First-principles data

When P solute atom in the Σ9 (221)/[1-10] symmetric tilt GB of face-centred cubic Rh (solute concentration at the boundary of 1 atom/0.87 nm²) is calculated with r²SCAN (remark: this method missed its lab check), the E_seg at the most favorable segregation site, relative to a substitutional site in bulk Rh (negative if bound) is -1.75 eV.
When Co at the Rh(111)/TaN(0001) coincidence interface with Ta-terminated WC-type TaN (substitutional at the most loosely packed Rh site, 1.00 nm² per solute, 16:13 supercell matching, rotation 13.9°, in-plane strain in TaN of 1.5% and 1.5%) is calculated with r²SCAN (remark: not checked against measurements; an idealized interface, with no sites tried inside the TaN), the impurity segregation energy with respect to the substitutional position in bulk Rh (negative = attractive) is 0.20 eV.
We ran r²SCAN on Ti at the Rh(111)/α-Al2O3(0001) coincidence interface with Al-terminated α-Al2O3 (lowest-energy interstitial position, area per solute 0.75 nm², commensurate at 3:1 surface cells, twist angle of 30°, in-plane strains of -2.2% and -2.2% in Al2O3) (remark: not checked against measurements; an idealized interface, with no sites tried inside the Al2O3; the cell's two interfaces act on each other across the thin layer; the host has moments that may be an artifact) and found that its impurity segregation energy with respect to the substitutional position in bulk Rh (negative = attractive) is 0.89 eV.
When Ti at the coincidence interface of Rh(111) with β-Si3N4(0001) (substituting on the most compressed Rh site, one solute atom per 1.56 nm², matched at 25:3 surface cells, rotated by 30°, Si3N4 strained by 2% and 2%) is calculated with r²SCAN (remark: not checked against measurements; an idealized interface, with no sites tried inside the Si3N4), the impurity segregation energy with respect to the substitutional position in bulk Rh (negative = attractive) is -0.21 eV.
We ran RPBE on Ti at the coincidence interface of Rh(111) with cubic (3C) SiC(111) terminated by Si (Γ = 1/0.75 atoms/nm², 4:3 interface supercell, twisted by 30°, SiC lattice strained 0.7% and 0.7%) (remark: not checked against measurements; an idealized interface, with no sites tried inside the SiC) and found that its E_seg at the most favorable segregation site, relative to a substitutional site in bulk Rh (negative if bound) is -0.11 eV.
We ran GGA-PBEsol on Ti at the Rh(111)/Ti-terminated TiN(111) coincidence interface (Γ = 1/1.00 atoms/nm², 16:13 interface supercell, twisted by 13.9°, TiN lattice strained -0.4% and -0.4%) (remark: not checked against measurements; an idealized interface, with no sites tried inside the TiN) and found that its E_seg at the most favorable segregation site, relative to a substitutional site in bulk Rh (negative if bound) is 0.11 eV.
We ran r²SCAN on S-segregated Rh(111)/Ti(0001) coincidence interface (replacing one Rh atom 1.1 Å from the interface, one solute per 1.00 nm², 16:13 commensurate surface cells, twist angle 13.9°, in-plane strains of 1.6% and 1.6% in Ti) (remark: not checked against measurements; an idealized interface, with no sites tried inside the Ti; a lower, rearranged form isn't counted) and found that its impurity segregation energy with respect to the substitutional position in bulk Rh (negative = attractive) is -1.20 eV.